Computed values

C on In's site at the In core of the 90° Shockley partial in cubic indium monophosphide (space group F-43m, #216) (Burgers vector 1/6⟨112⟩, line along ⟨110⟩, glide plane (111), core structure: glide set, with the double-period reconstruction, one defect per 16.7 Å of line) was studied in r2SCAN (remark: this method missed its lab check in Si; the core shifts or is rebuilt, so it depends on the defects' spacing), where its defect–dislocation interaction energy at defect charge q = 0, with attraction counted as positive equals 1.51 eV.

Within PBEsol, the band of the symmetric Ta-C stretch of CH bonded to two C and two Ta (mixed with the skeletal bend at CH bonded to two C and two Ta; the higher in wavenumber of 2 such; one mode per cell) at the reacting site after the step RuCp2 → Ru(C5H5)* + C5H5* on bare Ta(110) (1.2 nm² cell) (remark: not checked against measurements; the product may have lower forms) is found to have an infrared band strength per cell for out-of-plane polarisation of 0.2 km/mol.

An ordered monolayer of the amine C10H6F17N (R-NH2 → RNH2*, R = 1H,1H,2H,2H-perfluorodecyl) on unfunctionalized NiAl(110) (coverage 2.47 molecules nm⁻², 2 per surface cell) was studied in optB88-vdW on rev-vdW-DF2 geometries (remark: not checked against measurements; noisy by about 0.05 eV), where its WF of the uncoated surface equals 4.88 eV.

Within HSE06 on r2SCAN geometries, cubic boron monoarsenide (space group F-43m, #216) ([100] tensile test at a constant confining pressure of 4 GPa, other stresses relaxed, stress and strain measured from the hydrostatically compressed state) (remark: on a coarse k-mesh that may miss the band edges) is found to have an energy gap E_g at the strain of maximum r2SCAN stress of 0.00 eV.

Within r2SCAN, H at an interstitial site in amorphous In-W oxide (In:W = 14:1 at. ratio) (E_F at CBM, ½H2 as reference state, 156-atom structure no. 5) (remark: a learned potential made the glass; the activation energy is too high, to judge by measurements on In-Ga-Zn oxides) is found to have a sum of the lowest formation energy and the long-range migration barrier, charge +1 of -0.22 eV.

Within r2SCAN with a full core hole, an O atom (neighbours Ga at 1.80 Å (which has 4 O), Ga at 1.83 Å (4 O), Ga at 1.92 Å (5 O)) in non-crystalline Ga2O3 (defect-free, melt-quenched sample 5, broadened by 1 eV, energy scale aligned to the experimental peak of ZnO) (remark: not checked against measurements; a learned potential made the glass) is found to have an O K-edge absorption cross section at the 1st of 4 peaks of 1.12 Mb, a σ_peak (O K-edge, 2nd of 4 peaks) of 0.87 Mb, an O K-edge XANES peak cross-section (peak 3 of 4) of 0.93 Mb and an O K-edge XAS peak cross-section (peak 4 of 4) of 0.47 Mb.

Within PBEsol, Al/H co-doped o-Hf0.5Zr0.5O2 (nonpolar Pbcn, Al on 6.25% of cation sites, H on 3.12% of anion sites) (zero external stress, random alloy modelled by one Hf15Zr15Al2O62H2 SQS) (remark: not checked against measurements) is found to have an energy referenced to the polar Pca21 structure of 75.1 meV per formula unit.

Within transition-state theory on rev-vdW-DF2//r2SCAN+rVV10, the reaction NH3(g) → NH2* + H* (dissociative adsorption) at the two atoms of one dimer (bare Si and bare Si) on otherwise H-covered 3C-SiC(001)-2×1 (1.52 nm² cell) (remark: r2SCAN+rVV10 missed its lab check on barriers) is found to have a lg(r/s⁻¹) per free surface site, gas → TS, 1 Torr, 1600 °C of 4.7, a log10 k (s⁻¹) for barrier crossing from the adsorbed state, 1100 °C of 10.3, a log10 k (s⁻¹) for barrier crossing from the adsorbed state, 1350 °C of 10.7 and a log10 k (s⁻¹) for barrier crossing from the adsorbed state, 1600 °C of 11.0.

The band of the antisymmetric C-H stretch of CH3 bonded to N (3 modes per cell) at the reacting site after the step SiMe3(NMe2) → SiMe3* + NMe2* on W(110) covered by half a monolayer of O in 3-fold hollow sites with (2×1) periodicity (1.1 nm² supercell) was studied in r2SCAN+rVV10 (remark: such values missed their lab check in r2SCAN+rVV10; the product may have lower forms), where its lowest harmonic frequency in the band equals 3058 1/cm and its max. harmonic freq. in the band equals 3077 1/cm.

Within RPBE on r2SCAN geometries, Si on Mo's site in MoC (space group P-6m2) (remark: not checked against measurements) is found to have a heat of solution of silicon (references: bulk Si and bulk Mo) of 3.87 eV.

Y on Hf's site in a stack of monoclinic HfO2(010) between TiN(001) electrodes with 7.5 more O per nm² (3.1 Å from the electrode's outer plane at interface 1, in the monoclinic HfO2, at a site bonded to 7 O, 9.4×10¹³ per cm²) was studied in PBEsol (remark: one site in one model; includes a wider rearrangement of the stack; not checked against measurements), where its formation energy at the electrode's Fermi level against hcp Y and hcp Hf equals 0.58 eV.

Be on Ga's site next to a vacancy of As in zinc-blende GaAs (space group F-43m) (charge -1, spin 1/2, about Cs symmetry, nucleus: Ga with 3 As at 2.51 to 2.64 Å and 1 Ga at 2.85 Å, 3.55 Å from the atom with the most spin, mean of 2 alike) was studied in PBEsol on HSE06 geometries (remark: this charge is never the stable one), where its net spin within the atom's Voronoi cell equals 0.045 electrons.

Diffusion of interstitial silicon in cubic boron nitride (path: the lowest for long-range travel, charge +2) was studied in HSE06 (remark: a rival form or path lies close; not checked against measurements), where its lowest principal value of the elastic dipole difference, saddle point minus orientation-averaged ground state (positive = expansive) equals -16.9 eV, its intermediate principal component of the activation elastic dipole, saddle point minus orientation-averaged ground state (positive if it expands the crystal) equals -12.9 eV and its largest principal value of the saddle-point elastic dipole tensor relative to the orientationally averaged ground-state dipole tensor (positive for lattice expansion) equals 17.4 eV.

Within ωB97M-V/SMD//B3LYP-D4, the third intermediate (INT3) in the aqueous hydrolysis of the Si-N bond of SiF3-NHSi(CH3)3, a cluster model of SiCN (3 further explicit waters, in pure water, associative path; at this point: adduct) is found to have a WBI of the Si–N bond to the leaving group of 0.46, a partial charge on the central Si from IAO population analysis of 2.00 e, a net atomic charge of the leaving N from IAO population analysis of -0.93 e and a Wiberg bond order of the new Si–O bond of 0.74.

an unsupported (101) nanosheet comprising 8 cationic layers of orthorhombic Pca21-Hf0.5Zr0.5O2 (polar axis [001], Hf planes alternating with Zr planes, O → 2 F substitution at a coverage of 2 per 37 Å² on each surface) was studied in r2SCAN+rVV10 (remark: not checked against measurements; it may have no barrier to the lower form; only metastable), where its projection of the mid-slab polar displacement onto its bulk direction, normalized by the bulk magnitude equals 44 %, its in-plane polar displacement of cations relative to anions at the film centre (magnitude) equals 0.135 Å and its cation off-centring towards the positive face, measured relative to the anions at the film centre equals 0.045 Å.

Within r2SCAN, the calcium-carbon pair (Ca_Al–C_Al) in alpha-aluminum(III) oxide (in the q = -2 charge state) is found to have a Bader charge on a single O atom at 0.9 Å from the defect centre of -1.44 e, a Bader charge on a single O atom at 2.1 Å from the defect centre of -1.56 e, a Bader charge on a single O atom at 2.3 Å from the defect centre of -1.45 e, an O Bader charge (mean of 2 atoms, 2.5 Å from defect centre) of -1.65 e, a Bader charge on a single O atom at 2.8 Å from the defect centre of -1.62 e and a Bader charge on a single Al atom at 2.8 Å from the defect centre of 2.50 e.